Computed values

## Sr8AsP3Cl4 (space group R-3m)
r²SCAN+rVV10 shifted to the HSE06 gap results
calculated offset of the absorption onset above the band gap: 0.17 eV
absorption threshold for vertical transitions at α = 10 μm⁻¹: 2.58 eV
α at 589 nm (direct transitions only): 0.13 per μm
photovoltaic efficiency limit of a 0.5 μm film from direct optical transitions: 17.1 %

## ordered Mg₀.₂Zn₀.₈ (space group Cmcm)
r²SCAN results
rigidity modulus: 28.2 GPa
Young's modulus: 74.7 GPa
Poisson ratio (ν): 0.33
ρ_calc: 6.08 g/cm^3
bulk modulus (K): 69.2 GPa
A^U: 1.1

## C₃Hf₄Sn (space group P6₃/mmc)
r²SCAN results
DOS at the Fermi level (SOC included): 0.26 per eV per atom

## Al₂SmZn₂ (space group I4/mmm)
r²SCAN results
wavelength at the reflectance minimum: 400 nm
R at the reflectance dip: 55 %

## AuTe₄V (space group C2/m)
r²SCAN+rVV10 results
DOS at the Fermi level (SOC included): 0.25 per eV per atom

## CaLaPtSr₂ (space group P4/mmm)
r²SCAN results
ΔEf: -0.44 eV per atom

## HfFe4Ga (space group F-43m)
r²SCAN results
lightness (L*): 79
a*: 1
CIELAB b*: 4
chroma (C*ab): 4

## La₃O₂₁Ru₃Sr₈ (space group P1)
r²SCAN results
atomic volume: 14.9 Å³/atom

## Sr2SnBiN (space group P4/mmm)
r²SCAN+rVV10 results
N quadrupolar coupling constant CQ (absolute value): 3.62 MHz
highest pure quadrupole resonance frequency of nitrogen: 2.72 MHz

## Ba₅O₁₂Pu₂ (space group P1̄)
r²SCAN+U results
energy above the convex hull: 87 meV atom⁻¹
ρ_calc: 6.24 g/cm^3

## ZnFeSiO4 (space group Cmcm)
r²SCAN+U results
effective mass of holes in the a direction: 5.1 m_0
hole mass parallel to the c-axis: 10 m_0

## Na2CaIrCl8 (space group P2/m)
r²SCAN+rVV10 shifted to the HSE06 gap results
static index of refraction (electronic only): 1.98
high-frequency relative permittivity: 3.91
real refractive index (589 nm): 1.49
long-wavelength birefringence: 0.172
birefringence at a wavelength of 589 nm: 0.893
absorption threshold for vertical transitions at α = 1 μm⁻¹: 1.58 eV

## C₂₂H₂₈N₂O₄ (space group P1̄)
r²SCAN+rVV10 shifted to the HSE06 gap results
static index of refraction (electronic only): 1.76
high-frequency relative permittivity: 3.11
real refractive index (589 nm): 1.82
long-wavelength birefringence: 0.404
birefringence at a wavelength of 589 nm: 0.476
Vd: 16

## Ca4MgAu (space group C2/c)
r²SCAN results
Re εr at 633 nm wavelength: -10
imaginary part of the dielectric function at 633 nm: 5.7

## O₆Ta₂V (space group C2/m)
r²SCAN+U results
energy above the convex hull: 91 meV atom⁻¹
ρ_calc: 7.48 g/cm^3
ΔHf (incl. SOC): -2.937 eV per atom

## Y3HfAl8 (space group P3m1)
r²SCAN results
mean Bader effective charge QB of Y: 1.38 e
mean Bader effective charge QB of Hf: 0.88 e
mean Bader effective charge QB of Al: -0.63 e